At the GLLB-SC level, monoclinic C2 Hg1 N2 Se2 in C2/m (under 2 GPa pressure) shows a hole eff. mass (directional harmonic avg.) of 0.949 mₑ. At the DFT-PBEsol level, rhombohedral Al2 Ga2 Lu3 N7 in R3m shows a hole eff. mass (directional harmonic avg.) of 0.412 mₑ.